First-principles data

Calculations on HgBr (I4/mmm) (+1.6% uniaxial strain along [100]) with HSE06@PBE yield a calculated band gap E_g of 2.69 eV.
With PW91, we obtain for cubic HfO2 (Fm-3m) a calculated band gap E_g of 3.86 eV. Measurements on HfO2 (phase not stated) find a band gap of 5.6 eV (approximate, gate dielectric).
Calculations on WMo3Te8 (Pmm2) with DFT-r2SCAN (remark: doubtful) yield a conduction-band effective mass of 0.52 m_e.
With DFT-PBE, we obtain for Nb₃TaN₄ (Pmm2) a conduction-band effective mass of 0.49 m_e.
Calculations on a sheet of PtTiSTe₃ with DFT-PBE yield a calculated band gap E_g of 0.00 eV.
Calculations on rhombohedral TiBaO₃ (R3m) (P = 4 GPa) with revPBE yield an enthalpy relative to the Pm3̄m phase of -9.83 meV atom⁻¹.
Calculations on PtLaSb (P6̄m2) with DFT-PBE (remark: without LO-TO splitting) yield a maximum zone-center phonon frequency (no LO-TO splitting) of 179 cm⁻¹.
Calculations on TaZr₂HfSe₈ (C2/m) with r2SCAN+D3(BJ) yield a shortest Zr–neighbor distance in the first coordination shell of 2.669 Å and a distance from zirconium to the furthest atom in its first coordination sphere of 2.675 Å.